Calculated properties

At the r²SCAN level, L12 Cu3Ag (Pm-3m) shows an unscreened plasma energy of the conduction electrons of 8.52 eV, a lowest volume plasmon energy Ep of 8.99 eV, a plasmonic quality factor −ε1/ε2 at 633 nm of 1.7, a fraction of incident sunlight absorbed by an opaque specimen of 18 %, a luminous transmittance T_lum for a 10 nm thin film of 44 % and an avg. Im ε_inter for λ from 800 to 2500 nm of 3.7.